| Compound | Symmetry | Functional | Remark | Result |
|---|---|---|---|---|
| NaSnP | R3m | r2SCAN+rVV10 | - | enthalpy of formation -0.38 eV per atom |
| KNa2BN2 | I4/mmm | strained cells' levels (r2SCAN, without spin-orbit coupling) | - | valence-band deformation potential 2.2 eV |
| AsSeI | P2_1/c | r2SCAN+D4 | - | total magnetic moment per atom 0.00 μB/atom |
| Cs3OI | P6_3/mmc | DFT (r2SCAN) | - | electronic part of the relative permittivity at the r²SCAN level 3.37 |
| KNa2B3O6 | C2/c | DFT (r2SCAN) | without LO-TO splitting | highest-frequency Γ mode without LO–TO splitting 1565 1/cm |
| Tl2BaSe2 | P-3m1 | DD-r2SCANH with spin-orbit coupling | - | calculated VBM–CBM gap 2.23 eV |
| CaSnAsBr3 | P3m1 | hybrid DFT (HSE06) | - | calculated smallest valence-to-conduction band separation at the same k-point 2.01 eV |
| AcTc4Sn2 | Cmmm | anisotropic Eliashberg theory in PBEsol | - | anisotropic Eliashberg Tc 0.0 K |
| KScH2O | P4/mmm | PBEsol, harmonic | - | softest optical mode frequency at q = 0 in GGA-PBEsol (negative if unstable) 120 1/cm; GGA-PBEsol frequency of the top Gamma-point phonon excluding the LO shift 1238 1/cm; lowest cell-doubling zone-boundary phonon frequency from PBEsol (imaginary frequencies given as negative) 92 1/cm; PBEsol minimum phonon frequency ω_min (negative if imaginary, otherwise set to 0) 0 1/cm; highest phonon frequency calculated with PBEsol 1526 1/cm; ⟨ωph⟩ from PBEsol 474 1/cm |
| NaCa4 | P6_3/mmc | r2SCAN+rVV10 | - | cell volume per atom 42.1 Å³/atom |
| Y2WRuB4 | Pmn21 | DFT (r2SCAN) | - | total magnetic moment per atom 0.00 μB/atom |
| cesium iodate (CsIO3) | R3m | r2SCAN+rVV10 | - | m*_DOS,e 1.10 m₀; lightest principal electron mass 0.61 m₀; heaviest principal electron mass 0.68 m₀; splitting between the lowest and next conduction bands at the conduction band minimum 0.00 eV; density of states effective mass of holes mdh 1.08 m₀; hole effective mass in the lightest direction 0.74 m₀ |